When Rh diffusing by the vacancy mechanism in Ni2Al3 [#164] (on Ni's site, paired with a vacancy of Ni) is calculated with optB86b-vdW on r2SCAN geometries (remark: not checked against measurements), the vacancy–solute binding energy, positive for attraction is 0.04 eV.
We ran optB86b-vdW on r2SCAN geometries on vanadium diffusing by the vacancy mechanism in IrO2 [#136] (on Ir's site, paired with a vacancy of Ir) (remark: not checked against measurements) and found that its vacancy–solute binding energy, positive for attraction is 0.99 eV.
When Au migration by the vacancy mechanism in IrAl [Pm-3m] (on Al's site, paired with a vacancy of Al) is calculated with optB86b-vdW on r2SCAN geometries (remark: not checked against measurements; may not be converged with the cell's size), the vacancy–solute binding energy, positive for attraction is -0.21 eV.
When Cd migration by the vacancy mechanism in Ti2CN [I41/amd] (an ordered alloy, on Ti's site, paired with a vacancy of Ti) is calculated with RPBE on r2SCAN geometries (remark: not checked against measurements), the vacancy–solute binding energy, positive for attraction is 0.04 eV.
We ran r2SCAN meta-GGA on Ir diffusing by the vacancy mechanism in MoC [#187] (on Mo's site, paired with a vacancy of Mo) (remark: not checked against measurements) and found that its vacancy–solute binding energy, positive for attraction is 0.55 eV.
When Os diffusing by the vacancy mechanism in NiAl [#221] (on Ni's site, paired with a vacancy of Ni) is calculated with optB86b-vdW on r2SCAN geometries (remark: not checked against measurements), the vacancy–solute binding energy, positive for attraction is 0.04 eV.
We ran PBEsol on r2SCAN geometries on Y migration by the vacancy mechanism in NbSi2 [P6222] (on Nb's site, paired with a vacancy of Nb) (remark: not checked against measurements) and found that its vacancy–solute binding energy, positive for attraction is 0.23 eV.
We ran PBEsol on r2SCAN geometries on Sc migration by the vacancy mechanism in Mo3Al [Pm-3n] (on Mo's site, paired with a vacancy of Mo) (remark: not checked against measurements) and found that its vacancy–solute binding energy, positive for attraction is 0.74 eV.
We ran optB86b-vdW on r2SCAN geometries on W diffusing by the vacancy mechanism in RhSi [#62] (on Rh's site, paired with a vacancy of Rh, axes b < a < c) (remark: not checked against measurements) and found that its vacancy–solute binding energy, positive for attraction is 0.24 eV.
When Ge diffusing by the vacancy mechanism in V2N [#162] (on V's site, paired with a vacancy of V) is calculated with RPBE on r2SCAN geometries (remark: not checked against measurements; the host rearranges differently round the pair and the lone vacancy), the vacancy–solute binding energy, positive for attraction is 0.99 eV.
When Sn diffusing by the vacancy mechanism in PtAl2 [#225] (on Al's site, paired with a vacancy of Al) is calculated with optB86b-vdW on r2SCAN geometries (remark: not checked against measurements), the vacancy–solute binding energy, positive for attraction is 0.24 eV.
When Ga migration by the vacancy mechanism in HfC [Fm-3m] (on Hf's site, paired with a vacancy of Hf) is calculated with PBEsol on r2SCAN geometries (remark: not checked against measurements; a lower resting form isn't counted), the vacancy–solute binding energy, positive for attraction is 1.68 eV.
We ran r2SCAN meta-GGA on Zn migration by the vacancy mechanism in Ta2N [P-31m] (on Ta's site, paired with a vacancy of Ta) (remark: not checked against measurements) and found that its vacancy–solute binding energy, positive for attraction is 0.20 eV.
We ran r2SCAN meta-GGA on Pt migration by the vacancy mechanism in Nb4N3 [I4/mmm] (on Nb's site, paired with a vacancy of Nb) (remark: not checked against measurements) and found that its vacancy–solute binding energy, positive for attraction is 0.78 eV.
We ran RPBE on r2SCAN geometries on Na diffusing by the vacancy mechanism in Mo2C [#60] (on Mo's site, paired with a vacancy of Mo, axes a < c < b) (remark: not checked against measurements) and found that its vacancy–solute binding energy, positive for attraction is 0.80 eV.
When Zn migration by the vacancy mechanism in CoSi2 [Fm-3m] (on Si's site, paired with a vacancy of Si) is calculated with RPBE on r2SCAN geometries (remark: not checked against measurements; a structure wasn't relaxed in its final electronic state), the vacancy–solute binding energy, positive for attraction is 0.12 eV.